Relaxed structures from a DFT study of interstitial Na in Ge4SeS3 (P-1)

They can include metastable forms and reference structures, such as a clean host or a free molecule. Learned potentials proposed many of the starting structures, and made any amorphous part.

A periodic cell (Ge72NaS54Se18, atomic moments summing to 0.6 μB), relaxed in r2SCAN+rVV10:
145
Lattice="6.8548 8.5378 -10.6638 6.9353 8.5062 10.6651 10.3842 -8.4173 -10.6642" pbc="T T T"
Ge 17.301 1.081 -20.05
Ge 14.598 1.152 -17.388
Ge 18.901 4.718 -14.693
Ge 14.248 -0.894 -14.634
Ge 16.51 1.863 -14.635
Ge 13.083 4.783 -14.636
Se 14.389 -3.432 -14.393
Se 13.239 2.245 -14.444
S 15.454 5.124 -14.361
S 16.614 -0.537 -14.346
S 21.258 5.108 -14.322
S 11.308 -3.401 -12.344
S 13.756 -0.522 -12.26
S 10.337 2.231 -12.278
S 16.085 2.289 -12.279
S 12.601 5.082 -12.259
S 18.372 5.083 -12.309
Ge 13.702 1.913 -11.955
Ge 10.221 4.669 -11.976
Ge 15.99 4.714 -12.011
Ge 18.278 7.483 -11.968
Ge 11.38 -0.864 -11.927
Ge 12.512 7.512 -11.93
Ge 12.245 -4.87 -10.721
Ge 14.968 -1.333 -9.59
Ge 9.324 -1.683 -9.467
S 10.272 -5.057 -9.362
Ge 11.661 1.178 -9.372
Ge 17.422 1.22 -9.361
Ge 8.141 3.973 -9.425
Ge 19.705 4.018 -9.403
Ge 13.884 4.066 -9.447
Ge 10.465 6.861 -9.37
Ge 16.223 6.853 -9.384
Ge 22.023 6.775 -9.348
S 12.626 -1.747 -9.232
S 9.265 0.728 -9.118
S 15.017 0.97 -9.067
S 11.518 3.63 -9.102
S 17.326 3.625 -9.095
S 8.074 6.39 -9.074
S 19.635 6.422 -9.081
S 13.845 6.467 -9.059
S 21.891 9.186 -9.09
S 16.125 9.268 -9.071
S 10.372 9.281 -9.048
S 7.679 -4.991 -7.062
Se 9.822 -2.093 -7.01
Se 15.534 -2.035 -7.023
S 6.402 0.673 -7.024
S 12.101 0.843 -6.997
S 5.217 6.308 -6.989
S 10.978 6.401 -7.004
S 16.768 6.423 -7.02
Ge 10.076 -4.612 -6.903
Ge 12.327 -1.589 -6.888
Se 8.63 3.57 -6.944
Se 14.388 3.679 -6.946
Se 7.461 9.245 -6.922
Se 13.236 9.266 -6.902
Se 19.009 9.291 -6.941
Ge 6.547 -1.726 -6.739
Ge 8.776 1.036 -6.743
Ge 14.472 1.163 -6.682
Ge 5.38 3.903 -6.691
Ge 11.135 3.998 -6.741
Ge 16.891 4.03 -6.74
Ge 7.589 6.706 -6.704
Ge 13.344 6.748 -6.678
Ge 19.138 6.765 -6.723
Ge 15.759 9.646 -6.692
Ge 10.031 9.576 -6.65
Ge 16.496 1.88 -4.161
Ge 18.851 4.64 -4.073
Ge 8.436 -1.015 -3.973
Ge 14.222 -1.044 -4.011
Ge 10.748 1.881 -3.996
Ge 7.328 4.601 -4.005
Ge 13.005 4.66 -4.031
Ge 9.652 7.535 -3.98
Ge 15.42 7.614 -3.997
Ge 11.903 10.285 -3.952
Ge 17.67 10.336 -3.982
Ge 14.287 13.197 -3.986
Ge 5.048 1.896 -3.868
Se 10.938 -0.647 -3.783
Se 16.716 -0.627 -3.771
Se 9.822 5.003 -3.769
Se 15.526 5.074 -3.829
Se 5.191 -0.656 -3.749
S 7.463 2.207 -3.704
S 13.13 2.248 -3.741
S 18.862 2.246 -3.7
S 12.027 7.888 -3.675
S 17.805 7.928 -3.653
Se 8.631 10.62 -3.695
Se 14.416 10.675 -3.737
S 16.664 13.559 -3.675
S 15.951 2.291 -1.758
S 2.295 -0.748 -1.551
S 8.035 -0.602 -1.603
S 13.79 -0.596 -1.643
S 4.647 2.18 -1.562
S 10.327 2.192 -1.613
S 6.953 5.035 -1.632
S 12.658 5.045 -1.641
S 9.174 7.835 -1.59
S 14.927 7.88 -1.624
S 11.486 10.685 -1.588
S 13.76 13.47 -1.612
Ge 1.261 1.456 -1.441
Ge 13.584 1.805 -1.388
Ge 15.792 4.678 -1.352
Ge 7.903 1.825 -1.335
Ge 4.609 4.491 -1.293
Ge 10.277 4.596 -1.277
Ge 6.79 7.435 -1.32
Ge 12.539 7.464 -1.315
Ge 11.377 13.1 -1.302
Ge 13.682 15.871 -1.263
Ge 9.111 10.242 -1.218
Ge 14.897 10.299 -1.248
Ge 11.648 1.138 1.233
Ge 10.488 6.777 1.24
Ge 5.921 1.078 1.258
Ge 8.338 3.914 1.339
Ge 14.001 3.949 1.258
Ge 12.815 9.602 1.294
S 11.626 3.547 1.588
S 8.122 6.339 1.574
S 13.88 6.367 1.555
S 10.424 9.195 1.582
S 12.698 12.021 1.593
S 6.035 3.432 1.744
Na 3.682 4.46 1.678
S 7.544 9.175 3.65
S 8.836 3.512 3.704
Se 10.978 6.396 3.73
Se 9.796 12.028 3.756
S 3.091 3.389 3.948
Ge 7.633 6.758 3.919
Ge 11.192 3.875 3.971
Ge 9.929 9.49 3.95
Ge 5.385 3.857 4.209
Ge 9.635 7.426 6.722

A periodic cell (Ge32NaS24Se8, charge +1), relaxed in r2SCAN+rVV10 with forces of up to 0.11 eV/Å left:
65
Lattice="2.3529 -11.3034 -0.0003 -11.5463 -0.0593 -0.0006 -3.515 2.8268 -10.6645" pbc="T T T"
Ge -5.779 1.087 -9.759
Ge -6.916 -7.371 -9.48
Ge -1.105 -7.422 -9.48
Ge -13.636 -2.01 -9.474
Ge -10.301 -4.671 -9.357
Ge -4.509 -4.709 -9.389
Ge -7.988 -1.792 -9.431
Ge -11.268 0.975 -9.439
S -13.634 0.464 -9.311
S -4.504 -2.339 -9.197
S -9.24 -7.915 -9.102
S -3.481 -7.837 -9.112
S -12.703 -5.071 -9.062
S -6.924 -4.973 -9.068
S -10.362 -2.239 -9.094
S -8.086 0.64 -9.138
S -4.905 0.375 -7.52
Se -0.527 -7.902 -7.027
Se -6.43 -7.76 -6.983
S -9.776 -5.074 -7.011
S -4.017 -5.013 -7.001
Se -7.463 -2.123 -6.954
S -10.838 0.584 -7.041
Ge -2.536 0.805 -7.042
Se -1.689 -2.178 -6.934
Ge -4.898 -1.897 -6.869
Ge -3.998 -7.338 -6.755
Ge -8.477 1.009 -6.763
Ge -9.598 -7.489 -6.729
Ge -7.401 -4.654 -6.7
Ge -1.595 -4.721 -6.69
Ge -10.701 -1.826 -6.725
Na -2.484 -9.38 -5.586
Ge -7.751 -6.761 -3.961
Ge -11.081 -3.926 -3.995
Ge -5.347 -3.807 -3.999
Ge -8.867 -1.1 -3.974
Ge -3.061 -1.059 -4.003
Ge -9.968 -9.565 -3.94
Ge -2.011 -6.686 -3.776
Se -5.223 -6.347 -3.761
Se -12.11 -0.79 -3.762
S -7.593 -9.169 -3.651
Se -11.009 -6.457 -3.72
S -8.706 -3.514 -3.677
S -2.952 -3.453 -3.721
Se -6.378 -0.62 -3.712
Ge -4.367 -9.386 -3.563
S -1.949 -9.007 -3.172
S 1.191 -9.17 -1.551
S -8.09 -6.351 -1.593
S -5.776 -3.511 -1.626
S -0.029 -3.521 -1.642
S -9.261 -0.676 -1.607
S -3.459 -0.701 -1.594
S -2.416 -6.183 -1.486
Ge -2.441 -3.783 -1.352
Ge -7.211 -9.571 -1.255
S -4.821 -9.057 -1.325
Ge -8.17 -3.92 -1.336
Ge -11.605 -1.181 -1.278
Ge -10.461 -6.803 -1.248
Ge -4.827 -6.568 -1.219
Ge -5.841 -1.099 -1.247
Ge -1.124 -9.643 -0.931

A periodic cell (Ge32NaS24Se8, charge +1), relaxed in r2SCAN+rVV10 with forces of up to 0.11 eV/Å left:
65
Lattice="2.3529 -11.3034 -0.0003 -11.5463 -0.0593 -0.0006 -3.515 2.8268 -10.6645" pbc="T T T"
Ge -11.499 1.051 -10.031
Ge -6.908 -7.471 -9.517
Ge -7.913 -1.876 -9.473
Ge -13.758 -1.792 -9.501
Ge -4.616 -4.554 -9.376
S -13.816 0.564 -9.401
S -9.229 -7.949 -9.316
Ge -1.118 -7.422 -9.333
Ge -10.255 -4.777 -9.345
Ge -5.543 1.03 -9.331
S -10.304 -2.381 -9.182
S -7.894 0.563 -9.168
S -3.491 -7.841 -9.106
S -12.719 -5.04 -9.145
S -6.995 -5.019 -9.105
S -4.622 -2.129 -9.122
S -10.669 0.395 -7.4
Na -12.71 1.84 -7.324
Se -6.474 -7.859 -7.03
S -4.07 -4.967 -7.048
Se -7.484 -2.188 -6.965
Se -1.731 -1.991 -7.015
S -9.823 -4.917 -6.907
S -5.278 0.637 -6.906
Se -0.815 -7.573 -6.767
Ge -10.697 -1.873 -6.828
Ge -8.463 0.918 -6.822
Ge -3.992 -7.392 -6.743
Ge -7.399 -4.709 -6.71
Ge -1.705 -4.528 -6.741
Ge -4.971 -1.777 -6.733
Ge -9.935 -7.056 -5.89
Ge -3.343 1.256 -5.708
Ge -8.808 -1.211 -4.08
Ge -4.343 -9.527 -3.991
Ge -2.007 -6.635 -4.037
Ge -11.074 -3.86 -4.044
Ge -5.33 -3.851 -4.042
Ge -2.987 -1.089 -3.978
Ge -9.819 -9.617 -3.867
Ge -7.673 -6.906 -3.914
Se -5.193 -6.396 -3.797
Se -6.326 -0.742 -3.797
S -1.902 -9.086 -3.687
Se -11.013 -6.387 -3.677
S -8.674 -3.603 -3.747
S -2.932 -3.48 -3.744
Se -12.073 -0.792 -3.734
S -7.476 -9.26 -3.604
S -2.33 -6.298 -1.657
S 0.011 -3.59 -1.675
S -5.763 -3.545 -1.68
S -9.161 -0.801 -1.658
S -4.574 -9.176 -1.615
S -8.001 -6.434 -1.569
S -3.43 -0.688 -1.627
S 1.214 -9.247 -1.531
Ge -8.153 -3.995 -1.385
Ge -2.387 -3.883 -1.363
Ge -4.7 -6.741 -1.285
Ge -5.81 -1.13 -1.319
Ge -1.154 -9.635 -1.165
Ge -6.887 -9.709 -1.118
Ge -11.494 -1.297 -1.079
Ge -10.287 -6.925 -0.913

A periodic cell (Ge72NaS54Se18, charge -1), relaxed in r2SCAN+rVV10:
145
Lattice="6.8548 8.5378 -10.6638 6.9353 8.5062 10.6651 10.3842 -8.4173 -10.6642" pbc="T T T"
S 14.901 -1.623 -17.643
Se 17.766 0.885 -17.549
Ge 14.644 1.058 -17.398
Ge 14.254 -0.784 -14.553
Ge 16.508 1.862 -14.615
Ge 13.078 4.741 -14.617
Ge 18.862 4.757 -14.613
Se 13.212 2.222 -14.381
S 16.636 -0.531 -14.253
S 15.449 5.069 -14.315
S 21.236 5.108 -14.307
S 11.567 -3.421 -12.321
S 10.302 2.231 -12.258
S 13.756 -0.579 -12.215
S 16.082 2.249 -12.241
S 12.561 5.04 -12.239
S 18.345 5.068 -12.248
Ge 11.365 -1.022 -11.976
Ge 13.705 1.849 -11.886
Ge 10.173 4.645 -11.949
Ge 15.954 4.669 -11.947
Ge 12.546 7.436 -11.858
Ge 18.308 7.491 -11.899
Ge 12.828 -4.492 -9.355
Ge 9.367 -1.712 -9.434
Ge 15.089 -1.661 -9.385
Ge 11.684 1.13 -9.385
Ge 8.104 3.986 -9.42
Ge 13.854 4.008 -9.418
Ge 19.556 4.064 -9.431
Ge 10.335 6.771 -9.444
Ge 18.556 9.627 -9.36
Ge 10.518 -7.353 -9.33
Ge 17.409 1.136 -9.308
Ge 16.209 6.755 -9.315
Ge 21.856 6.896 -9.316
S 19.396 6.474 -9.177
S 10.462 -4.888 -9.101
S 12.715 -2.074 -9.077
S 9.32 0.72 -9.117
S 15.018 0.743 -9.082
S 11.49 3.536 -9.09
S 17.209 3.562 -9.085
S 8.02 6.336 -9.103
S 13.769 6.405 -9.087
S 10.315 9.221 -9.064
S 16.155 9.205 -9.063
S 21.882 9.356 -9.145
S 6.588 0.503 -7.054
S 10.968 6.328 -7.057
S 7.605 -4.951 -7.025
S 12.178 0.716 -7.013
S 16.623 6.398 -7
Se 9.809 -2.057 -6.946
Se 8.59 3.538 -6.93
Se 14.327 3.58 -6.929
Se 19.957 3.712 -6.914
Se 13.215 9.229 -6.906
Se 19.021 9.266 -6.889
Ge 6.668 -1.873 -6.76
Ge 9.958 -4.631 -6.717
Ge 12.301 -1.676 -6.705
Ge 8.893 0.97 -6.742
Ge 14.549 1.062 -6.705
Ge 5.085 3.052 -6.692
Ge 11.095 3.942 -6.72
Ge 16.823 4.035 -6.713
Ge 13.347 6.696 -6.718
Ge 19.2 6.717 -6.75
Ge 15.735 9.602 -6.701
Ge 9.84 9.68 -6.706
Na 8.291 6.674 -6.377
Ge 5.88 5.273 -5.747
Ge 18.863 4.641 -4.066
Ge 16.64 1.866 -3.981
Ge 13.101 4.6 -3.966
Ge 15.423 7.544 -3.968
Ge 17.642 10.336 -3.964
Ge 8.461 -1.061 -3.918
Ge 14.269 -1.026 -3.94
Ge 5.172 1.819 -3.851
Ge 10.856 1.858 -3.931
Ge 11.865 10.296 -3.93
Ge 14.219 13.219 -3.93
Se 4.12 5.075 -3.773
Ge 9.647 7.542 -3.803
Se 5.202 -0.686 -3.705
Se 10.974 -0.674 -3.741
S 13.24 2.207 -3.662
S 19.026 2.259 -3.661
Ge 7.402 4.35 -3.68
Se 15.605 5.017 -3.738
S 17.786 7.935 -3.664
Se 8.632 10.641 -3.697
Se 14.374 10.677 -3.719
Se 9.826 4.965 -3.649
S 11.989 7.882 -3.615
S 16.591 13.595 -3.639
S 7.574 1.978 -3.506
S 2.302 -0.64 -1.551
S 13.838 -0.623 -1.574
S 16.162 2.207 -1.61
S 12.718 5.011 -1.583
S 14.938 7.857 -1.592
S 13.741 13.496 -1.553
S 8.105 -0.765 -1.518
S 10.435 2.124 -1.529
S 4.597 2.182 -1.509
S 9.158 7.851 -1.49
S 11.475 10.697 -1.548
S 6.932 5 -1.426
Ge 2.172 1.783 -1.268
Ge 13.764 1.806 -1.288
Ge 12.577 7.429 -1.252
Ge 11.352 13.123 -1.271
Ge 4.573 4.571 -1.174
Ge 16.126 4.605 -1.248
Ge 6.768 7.465 -1.223
Ge 9.103 10.294 -1.193
Ge 14.865 10.279 -1.231
Ge 8.067 1.632 -1.136
Ge 10.38 4.526 -1.133
Ge 13.733 15.912 -1.112
Ge 5.844 1.077 1.283
Ge 14.065 3.896 1.313
Ge 10.513 6.772 1.327
Ge 12.873 9.555 1.253
Ge 8.251 3.904 1.361
S 13.919 6.331 1.532
S 5.847 3.507 1.615
S 11.645 3.522 1.592
S 8.135 6.33 1.646
S 10.491 9.195 1.644
S 12.673 11.931 1.675
S 2.96 3.539 3.661
S 8.769 3.478 3.701
S 7.502 9.151 3.674
Se 5.199 6.356 3.752
Se 11.039 6.38 3.778
Ge 5.33 3.833 3.972
Ge 11.153 3.844 3.961
Ge 7.699 6.797 3.997
Ge 10.017 9.615 3.997
Ge 9.604 7.462 6.734
Se 6.383 7.768 6.995

A periodic cell (Ge32NaS24Se8, charge -1), relaxed in r2SCAN+rVV10 with forces of up to 0.18 eV/Å left:
65
Lattice="2.3529 -11.3034 -0.0003 -11.5463 -0.0593 -0.0006 -3.515 2.8268 -10.6645" pbc="T T T"
Ge -11.711 1.158 -9.751
Ge -6.989 -7.309 -9.563
Ge -1.075 -7.47 -9.365
Ge -4.571 -4.627 -9.368
Ge -8.013 -1.853 -9.395
Ge -2.271 -1.795 -9.425
Ge -5.655 0.987 -9.353
Ge -10.273 -4.697 -9.306
S -3.463 -7.905 -9.082
S -9.341 -7.773 -9.099
S -6.991 -4.913 -9.064
S -10.385 -2.256 -9.067
S -13.988 0.551 -9.075
S -8.105 0.618 -9.144
S -12.671 -5.109 -9.015
S -4.628 -2.237 -9.048
S -11.05 0.655 -7.21
Se -6.464 -7.69 -7.048
S -3.995 -5.056 -7.005
S -5.2 0.604 -6.967
Ge -8.81 1.172 -7.012
Se -0.607 -7.838 -6.864
S -9.785 -5.067 -6.918
Se -1.722 -2.162 -6.926
Se -7.553 -2.108 -6.879
Ge -9.614 -7.496 -6.663
Ge -3.909 -7.453 -6.715
Ge -1.616 -4.692 -6.652
Ge -10.787 -1.707 -6.749
Ge -2.81 0.941 -6.673
Ge -7.415 -4.645 -6.648
Ge -5.037 -1.787 -6.64
Ge -8.452 0.704 -4.607
Ge -10.994 -4.167 -3.979
Ge -10.114 -9.589 -3.898
Ge -4.005 -9.443 -3.904
Ge -1.94 -7.196 -3.931
Ge -7.809 -6.71 -3.884
Ge -5.351 -3.888 -3.942
Na -9.407 -1.64 -3.907
Ge -3.173 -1.152 -3.899
Se -5.275 -6.414 -3.737
S -8.577 -4.017 -3.717
S -2.956 -3.6 -3.693
Se -12.15 -0.795 -3.66
Se -6.141 -0.762 -3.746
S -1.196 -9.466 -3.609
Se -10.976 -6.604 -3.63
S -7.6 -9.132 -3.485
S -4.648 -9.207 -1.576
S -2.351 -6.489 -1.618
S -5.797 -3.579 -1.581
S 0.004 -3.59 -1.623
S 1.318 -9.266 -1.453
S -8.062 -6.449 -1.466
S -3.406 -0.858 -1.494
Ge -8.199 -4.017 -1.379
Ge -2.39 -4.034 -1.385
S -9.314 -0.711 -1.377
Ge -1.092 -9.723 -1.252
Ge -4.726 -6.808 -1.265
Ge -5.832 -1.139 -1.318
Ge -7.065 -9.616 -1.177
Ge -0.114 -1.138 -1.18
Ge -10.414 -6.92 -1.118

A periodic cell (Ge32NaS24Se8, charge -1), relaxed in r2SCAN+rVV10:
65
Lattice="2.3529 -11.3034 -0.0003 -11.5463 -0.0593 -0.0006 -3.515 2.8268 -10.6645" pbc="T T T"
Ge -12.627 -7.531 -9.734
Ge -6.913 -7.463 -9.535
S -12.65 -5.11 -9.516
Ge -10.327 -4.67 -9.537
Ge -8.062 -1.75 -9.451
Ge -11.457 0.924 -9.417
Ge -5.661 1.124 -9.391
Ge -2.248 -1.937 -9.347
S -9.243 -7.944 -9.178
S -3.396 -7.805 -9.214
S -7.095 -5.026 -9.231
Ge -4.674 -4.654 -9.203
S -10.459 -2.213 -9.189
S -4.647 -2.195 -9.109
S -13.829 0.454 -9.103
S -8.082 0.655 -9.094
Na -2.244 -5.779 -7.357
S -9.993 -5.025 -7.173
Se -0.558 -7.876 -7.145
S -10.916 0.581 -7.059
Se -6.52 -7.861 -6.986
Se -7.547 -2.193 -6.974
S -5.173 0.669 -7.042
Ge -9.701 -7.394 -6.791
S -4.613 -4.784 -6.842
Ge -7.55 -4.735 -6.824
Se -1.731 -2.089 -6.79
Ge -10.78 -1.816 -6.806
Ge -5.03 -1.768 -6.733
Ge -2.799 0.94 -6.737
Ge -8.548 0.951 -6.729
Ge -4.365 -7.077 -6.051
Ge -1.505 -4.156 -5.262
Ge -9.862 -9.539 -4.084
Ge -3.991 -9.518 -4.014
Ge -7.75 -6.825 -4.019
Ge -5.567 -3.679 -3.994
Ge -9.002 -1.563 -4.034
Ge -1.777 -6.806 -3.887
Ge -10.996 -3.619 -3.904
Ge -3.144 -1.012 -3.932
S -7.469 -9.267 -3.765
Se -10.865 -6.275 -3.752
Se -5.247 -6.276 -3.75
S -8.079 -3.792 -3.794
Se -6.383 -0.689 -3.778
Se -12.179 -0.736 -3.735
S -1.626 -9.206 -3.645
S -2.92 -3.432 -3.538
S -4.553 -9.202 -1.663
S 1.258 -9.189 -1.711
S -9.264 -0.848 -1.683
S -7.942 -6.448 -1.64
S -5.66 -3.503 -1.562
S -0.011 -3.508 -1.615
S -3.461 -0.698 -1.564
S -2.226 -6.358 -1.532
Ge -6.965 -9.691 -1.436
Ge -8.061 -4.003 -1.418
Ge -5.849 -1.081 -1.294
Ge -1.087 -9.603 -1.213
Ge -10.281 -6.855 -1.165
Ge -2.352 -3.941 -1.208
Ge -11.615 -1.161 -1.235
Ge -4.56 -6.836 -1.133

A periodic cell (Ge32NaS24Se8, charge +1), relaxed in r2SCAN+rVV10:
65
Lattice="2.3529 -11.3034 -0.0003 -11.5463 -0.0593 -0.0006 -3.515 2.8268 -10.6645" pbc="T T T"
Ge -7.96 -1.666 -9.574
Ge -10.365 -4.57 -9.452
Ge -13.782 -1.801 -9.539
Ge -5.752 1.151 -9.536
Ge -1.12 -7.398 -9.389
Ge -4.597 -4.545 -9.394
Ge -11.533 1.201 -9.36
Ge -6.855 -7.327 -9.313
S -13.953 0.634 -9.269
S -8.103 0.708 -9.318
S -9.279 -7.643 -9.177
S -10.385 -2.066 -9.189
S -3.495 -7.747 -9.124
S -12.748 -5.043 -9.127
S -7.003 -4.887 -9.077
S -4.591 -2.125 -9.144
S -5.25 0.729 -7.204
S -4.062 -4.904 -7.048
S -9.991 -4.597 -6.973
Se -1.637 -2.178 -6.992
Se -7.493 -1.982 -7.027
S -11.61 1.186 -6.983
Se -0.572 -7.785 -6.917
Se -6.415 -7.675 -6.872
Ge -10.729 -2.38 -6.919
Ge -9.55 -7.75 -6.772
Ge -5.006 -1.6 -6.8
Ge -2.769 1.02 -6.826
Ge -3.969 -7.314 -6.735
Ge -1.711 -4.705 -6.743
Ge -7.501 -4.53 -6.726
Na -7.863 1.001 -6.567
Ge -10.125 -0.365 -5.462
Ge -3.029 -1.104 -4.081
Ge -7.621 -6.753 -3.982
Ge -1.915 -6.711 -3.994
Ge -5.262 -3.839 -4.004
Ge -4.106 -9.499 -3.914
Ge -9.902 -9.408 -3.888
Ge -11.023 -3.871 -3.911
Se -10.936 -6.373 -3.754
Se -5.12 -6.363 -3.755
S -1.764 -9.118 -3.686
S -2.87 -3.478 -3.72
Se -6.217 -0.737 -3.703
Se -11.968 -0.645 -3.729
S -7.514 -9.15 -3.632
S -8.589 -3.668 -3.592
Ge -8.579 -1.348 -3.645
S -3.301 -0.647 -1.675
S -4.583 -9.142 -1.595
S 1.151 -9.098 -1.573
S -2.293 -6.282 -1.601
S -5.686 -3.581 -1.607
S 0.032 -3.516 -1.579
S -8.037 -6.381 -1.545
S -9.097 -0.705 -1.453
Ge -1.238 -9.551 -1.31
Ge -6.942 -9.545 -1.28
Ge -4.656 -6.712 -1.252
Ge -2.393 -3.869 -1.338
Ge -10.435 -6.743 -1.243
Ge -8.069 -3.99 -1.227
Ge -11.447 -1.211 -0.971
Ge -5.597 -1.201 -0.974

A periodic cell (Ge72NaS54Se18, charge +1), relaxed in r2SCAN+rVV10:
145
Lattice="6.8548 8.5378 -10.6638 6.9353 8.5062 10.6651 10.3842 -8.4173 -10.6642" pbc="T T T"
S 14.92 -1.612 -17.597
Se 17.76 0.93 -17.561
Ge 14.609 1.12 -17.434
Ge 16.51 1.862 -14.652
Ge 13.119 4.743 -14.662
Ge 18.864 4.771 -14.651
Ge 14.214 -0.793 -14.539
Se 13.214 2.227 -14.41
S 16.616 -0.556 -14.291
S 15.475 5.083 -14.328
S 21.235 5.135 -14.348
S 11.571 -3.405 -12.34
S 10.287 2.239 -12.265
S 16.081 2.245 -12.259
S 12.579 5.054 -12.302
S 18.37 5.074 -12.284
S 13.74 -0.556 -12.214
Ge 11.349 -1.001 -11.991
Ge 10.192 4.66 -11.992
Ge 15.987 4.666 -11.966
Ge 13.702 1.872 -11.909
Ge 12.557 7.45 -11.877
Ge 18.332 7.503 -11.901
Ge 19.65 4.03 -9.493
Ge 8.169 4.082 -9.534
Ge 10.373 6.835 -9.507
Ge 12.784 -4.441 -9.375
Ge 9.265 -1.589 -9.397
Ge 15.051 -1.627 -9.402
Ge 11.588 1.169 -9.369
Ge 17.377 1.153 -9.377
Ge 13.883 4.026 -9.443
Ge 16.213 6.768 -9.363
Ge 10.506 -7.293 -9.342
Ge 21.917 6.946 -9.297
S 8.052 6.408 -9.193
S 19.478 6.426 -9.168
S 21.873 9.411 -9.159
S 10.427 -4.838 -9.117
S 12.685 -2.03 -9.096
S 9.187 0.82 -9.053
S 14.991 0.777 -9.076
S 11.514 3.578 -9.111
S 17.311 3.564 -9.09
S 13.79 6.426 -9.101
S 16.156 9.213 -9.112
S 10.311 9.258 -9.111
S 10.984 6.384 -7.105
S 7.549 -4.863 -7.015
S 12.119 0.766 -7.012
S 6.257 0.912 -7.011
Se 14.374 3.613 -6.951
Se 8.6 3.686 -6.983
S 16.644 6.413 -7.038
Se 9.763 -2.007 -6.931
Se 15.546 -2.046 -6.938
Ge 5.349 3.299 -6.897
Se 19.002 9.239 -6.91
Se 13.208 9.266 -6.937
Ge 11.128 4.011 -6.756
Ge 19.17 6.712 -6.759
Ge 9.925 -4.569 -6.732
Ge 6.479 -1.662 -6.706
Ge 12.253 -1.637 -6.719
Ge 14.489 1.099 -6.704
Ge 8.703 1.161 -6.697
Ge 16.858 4.053 -6.734
Ge 13.349 6.747 -6.735
Ge 15.727 9.599 -6.744
Ge 9.835 9.714 -6.743
Na 8.315 6.727 -6.497
Ge 5.883 5.418 -5.565
Ge 18.858 4.643 -4.057
Ge 10.864 1.86 -3.952
Ge 16.636 1.878 -3.999
Ge 13.104 4.633 -3.958
Ge 15.428 7.557 -4.004
Ge 11.861 10.324 -3.953
Ge 17.637 10.346 -3.971
Ge 14.235 13.228 -3.978
Ge 8.476 -1.047 -3.919
Ge 14.253 -0.986 -3.941
Ge 5.144 1.831 -3.892
Ge 9.647 7.532 -3.864
Se 15.622 5.034 -3.774
Se 14.377 10.691 -3.757
Se 5.204 -0.663 -3.729
Se 10.993 -0.661 -3.738
S 13.235 2.237 -3.672
S 19.022 2.265 -3.684
Se 9.872 4.963 -3.652
Se 4.124 5.065 -3.712
S 11.981 7.902 -3.661
S 17.785 7.947 -3.682
Se 8.632 10.651 -3.734
S 16.605 13.6 -3.668
Ge 7.461 4.396 -3.614
S 7.542 2.054 -3.525
S 2.295 -0.629 -1.581
S 13.85 -0.584 -1.569
S 10.44 2.131 -1.557
S 4.599 2.151 -1.568
S 16.161 2.23 -1.637
S 12.736 5.055 -1.57
S 9.151 7.858 -1.557
S 14.92 7.885 -1.633
S 11.454 10.731 -1.568
S 13.744 13.521 -1.609
S 8.105 -0.732 -1.529
S 6.98 4.993 -1.387
Ge 2.168 1.789 -1.297
Ge 13.771 1.841 -1.303
Ge 16.127 4.639 -1.281
Ge 6.774 7.463 -1.256
Ge 12.561 7.467 -1.311
Ge 14.852 10.309 -1.279
Ge 11.35 13.165 -1.334
Ge 9.084 10.305 -1.242
Ge 13.729 15.941 -1.16
Ge 8.076 1.654 -1.13
Ge 10.402 4.538 -1.137
Ge 4.632 4.512 -1.032
Ge 10.483 6.737 1.242
Ge 12.723 9.646 1.171
Ge 5.831 1.081 1.253
Ge 11.693 1.092 1.271
Ge 8.239 3.897 1.322
Ge 13.998 4.03 1.344
S 10.368 9.155 1.545
S 12.664 12.114 1.515
S 5.818 3.52 1.556
S 11.615 3.53 1.587
S 8.114 6.316 1.594
S 13.819 6.518 1.612
S 2.933 3.572 3.628
S 7.494 9.119 3.64
S 8.739 3.475 3.67
Se 10.955 6.36 3.748
Se 9.834 11.904 3.702
Ge 5.29 3.856 3.928
Ge 9.841 9.38 3.928
Ge 11.117 3.819 3.95
Ge 7.656 6.722 3.96
Ge 9.605 7.468 6.722
Se 6.379 7.79 6.956

A periodic cell (Ge32NaS24Se8, atomic moments summing to 0.6 μB), relaxed in r2SCAN+rVV10 with forces of up to 0.13 eV/Å left:
65
Lattice="2.3529 -11.3034 -0.0003 -11.5463 -0.0593 -0.0006 -3.515 2.8268 -10.6645" pbc="T T T"
Ge -4.512 -4.519 -9.462
Ge -8.001 -1.73 -9.487
Ge -2.325 -1.659 -9.516
Ge -5.75 1.127 -9.505
Ge -1.07 -7.363 -9.354
Ge -10.229 -4.648 -9.432
Ge -6.807 -7.4 -9.349
S -8.112 0.673 -9.293
Ge -11.528 1.102 -9.287
S -6.871 -4.954 -9.168
S -4.687 -2.101 -9.162
S -13.978 0.712 -9.219
S -9.226 -7.754 -9.137
S -3.47 -7.746 -9.121
S -12.631 -5.009 -9.089
S -10.401 -2.212 -9.104
S -5.26 0.724 -7.177
S -9.646 -5.004 -7.073
S -4.022 -4.917 -7.102
Se -7.562 -2.048 -6.997
Se -1.871 -2.021 -7.011
Se -6.4 -7.659 -6.897
Se -0.544 -7.708 -6.889
S -11.608 1.113 -6.923
Ge -7.284 -4.668 -6.792
Ge -10.954 -2.585 -6.815
Ge -5.07 -1.629 -6.791
Ge -2.76 1.059 -6.779
Ge -9.514 -7.523 -6.741
Ge -3.926 -7.295 -6.749
Ge -1.676 -4.546 -6.742
Na -7.93 0.997 -6.537
Ge -10.309 -0.43 -5.682
Ge -3.089 -1.033 -4.055
Ge -7.641 -6.766 -3.993
Ge -1.919 -6.678 -3.988
Ge -5.312 -3.815 -4.014
Ge -4.09 -9.489 -3.905
Ge -9.889 -9.408 -3.899
Ge -11.002 -3.858 -3.93
Se -5.144 -6.355 -3.793
S -2.917 -3.423 -3.753
Se -12.005 -0.654 -3.764
Se -10.946 -6.355 -3.746
Ge -8.635 -1.257 -3.688
Se -6.216 -0.727 -3.688
S -7.497 -9.165 -3.627
S -1.754 -9.079 -3.64
S -8.592 -3.635 -3.617
S -4.581 -9.132 -1.592
S 1.177 -9.073 -1.558
S -8.023 -6.388 -1.58
S -2.315 -6.223 -1.62
S -5.69 -3.582 -1.614
S 0.01 -3.454 -1.592
S -3.314 -0.622 -1.633
Ge -2.421 -3.804 -1.373
S -9.101 -0.716 -1.427
Ge -6.948 -9.551 -1.257
Ge -1.201 -9.522 -1.268
Ge -4.683 -6.684 -1.276
Ge -8.072 -3.99 -1.25
Ge -10.414 -6.724 -1.231
Ge -11.478 -1.143 -1.054
Ge -5.601 -1.208 -0.953
